When O3PdSe [P21/m] is calculated with HSE06, the high-frequency dielectric constant is 4.03, the optical index n is 2.01, the refractive index anisotropy (Δn) is 0.252, the reflectivity below the band gap is 0.112 and the high-frequency polarizability α_∞ is 9.00 Å³ per formula unit.